Relaxed structures from a DFT study of the reaction Si3H8* → SiH3SiH2* + SiH3* on Ru/Si-terminated CsCl-type RuSi(110) precovered with 7.2 Cl per nm²

They can include metastable forms and reference structures, such as a clean host or a free molecule. Learned potentials proposed many of the starting structures, and made any amorphous part.

A slab (Cl7Ru32Si32), relaxed in rev-vdW-DF2 with the first 32 atoms held:
71
Lattice="10.1525 0 0 -3.3842 9.5719 0 0 0 25" pbc="T T F"
Ru 0.846 1.196 6
Si 3.384 1.196 6
Ru 5.922 1.196 6
Si 8.46 1.196 6
Si 0 3.59 6
Ru 2.538 3.59 6
Si 5.076 3.59 6
Ru 7.614 3.59 6
Ru -0.846 5.982 6
Si 1.692 5.982 6
Ru 4.23 5.982 6
Si 6.768 5.982 6
Si -1.692 8.375 6
Ru 0.846 8.375 6
Si 3.384 8.375 6
Ru 5.922 8.375 6
Si 0 0 8.072
Ru 2.538 0 8.072
Si 5.076 0 8.072
Ru 7.614 0 8.072
Ru -0.846 2.393 8.072
Si 1.692 2.393 8.072
Ru 4.23 2.393 8.072
Si 6.768 2.393 8.072
Si -1.692 4.786 8.072
Ru 0.846 4.786 8.072
Si 3.384 4.786 8.072
Ru 5.922 4.786 8.072
Ru -2.538 7.179 8.072
Si 0 7.179 8.072
Ru 2.538 7.179 8.072
Si 5.076 7.179 8.072
Ru 0.865 1.246 10.041
Ru -0.853 6.006 10.033
Ru 0.82 8.381 10.042
Ru 5.908 8.353 10.036
Ru 5.959 1.18 10.061
Ru 2.554 3.606 10.127
Ru 7.602 3.56 10.058
Ru 4.254 5.975 10.144
Si 3.419 1.184 10.189
Si 8.511 1.153 10.23
Si -0.064 3.612 10.212
Si 5.095 3.58 10.21
Si 1.682 5.994 10.165
Si 6.807 5.968 10.223
Si -1.748 8.419 10.206
Si 3.374 8.384 10.206
Ru 2.486 0.073 12.144
Si 1.627 2.348 12.114
Ru 4.295 2.31 12.147
Si 6.772 2.42 12.138
Ru 0.74 4.851 12.111
Si -0.02 7.195 12.081
Ru 2.47 7.226 12.118
Ru 7.589 7.242 12.145
Ru -0.806 2.343 12.185
Si 3.377 4.727 12.223
Ru 6.054 4.78 12.198
Ru 4.306 9.502 12.176
Si 5.122 7.214 12.312
Si 5.159 0.003 12.796
Si -3.363 9.562 12.899
Si -1.657 4.781 12.954
Cl 2.146 4.671 14.226
Cl 5.17 6.041 14.291
Cl 0.132 9.557 14.419
Cl 6.752 0.113 14.483
Cl 8.823 3.153 14.525
Cl -1.754 6.432 14.49
Cl -3.324 9.553 15.008
